formula	space group	method	remark	G_VRH [GPa]	Young's modulus E in the Hill approximation [GPa]	Poisson's ratio (Voigt–Reuss–Hill average)	longitudinal sound speed in the polycrystalline material [km/s]	isotropic aggregate VS [km/s]	Debye temperature derived from elastic moduli [K]
TiNbRh6In4	Cmmm, #65	PET-MAD-S 1.6 (machine-learned potential)	doubtful: it relaxed to a cell whose proportions differ from the given one's by over 8%	39.38	108.7	0.380	4.430	1.949	258.6